Computed values

rhombohedral InSb<sub>3</sub>SeTe<sub>5</sub> (R3m) was studied in rVV10, where its E<sub>f</sub> equals -0.2 eV per atom.
rhombohedral barium strontium tungsten oxide Ba<sub>2</sub>SrW<sub>2</sub>O<sub>9</sub> (R-3m) was studied in WC (remark: doubtful: it includes the strain energy of another functional's geometry), where its E<sub>f</sub> equals -2.7 eV per atom.
monoclinic Y<sub>4</sub>TeSe<sub>3</sub>At<sub>4</sub> (Cm) was studied in HSE06+D3(BJ), where its E<sub>f</sub> equals -1.8 eV per atom.
Within DFT-HSE06, monoclinic Sr-Ca-In-Bi compound Sr<sub>2</sub>CaIn<sub>3</sub>Bi<sub>6</sub> (C2/m) is found to have an E<sub>f</sub> of -0.5 eV per atom.
Within DFT-HSE06, tetragonal cadmium mercury zinc selenide CdHgZn<sub>2</sub>Se<sub>4</sub> (I-4) is found to have an E<sub>f</sub> of -0.7 eV per atom.
Within DFT-HSE06, Ti2TaW3 (P3m1) (remark: doubtful: it includes the strain energy of another functional's geometry) is found to have an E<sub>f</sub> of 0.0 eV per atom.
Within AM05, trigonal Ca<sub>3</sub>S<sub>2</sub>Se (P-3m1) (remark: doubtful: it includes the strain energy of another functional's geometry) is found to have an E<sub>f</sub> of -2.2 eV per atom.
Within rev-vdW-DF2, tetragonal Mo-Ag compound Mo<sub>4</sub>Ag (I4/m) (remark: doubtful: it includes the strain energy of another functional's geometry) is found to have an E<sub>f</sub> of 0.3 eV per atom.
Sn4S2SeTe (P4mm) was studied in DFT (LDA), where its E<sub>f</sub> equals -0.4 eV per atom.
Within MACE-MPA-0 (machine-learned potential), monoclinic CsRbTlInO<sub>4</sub> (P2/m) is found to have an E<sub>f</sub> of -1.3 eV per atom.
Within DFT-HSE06, tetragonal Nb-Rh-Hg compound NbRh<sub>2</sub>Hg (I4/mmm) is found to have an E<sub>f</sub> of -0.4 eV per atom.
Within DFT-HSE06, rhombohedral Ir-Ni compound Ir<sub>4</sub>Ni (R-3m) is found to have an E<sub>f</sub> of 0.0 eV per atom.
Within PET-OMAD-S (machine-learned potential), tetragonal digallium pentatelluride (Ga<sub>2</sub>Te<sub>5</sub>) (I4/m) is found to have an E<sub>f</sub> of -0.2 eV per atom.
Within DFT-PBEsol, tetragonal ordered Hg<sub>0.25</sub>Mg<sub>0.75</sub>O (P-4m2) is found to have an E<sub>f</sub> of -2.0 eV per atom.
Within DFT-PBEsol, MgLaNi2Ga2 (P-3m1) is found to have an E<sub>f</sub> of -0.5 eV per atom.
tetragonal Lu-Sc-Zn-In compound LuSc<sub>3</sub>Zn<sub>2</sub>In<sub>2</sub> (I4mm) was studied in r²SCAN+D3(BJ)-ATM, where its E<sub>f</sub> equals -0.5 eV per atom.